Simulation summary

SnZnSSe in P3m1, No. 156, +1% biaxial strain in the (0001) plane by r2SCAN+rVV10 => orientationally averaged effective hole mass (harmonic average) 0.405 m0, strain energy 1.728 meV atom⁻¹, average in-plane stress (tensile positive) 1.109 GPa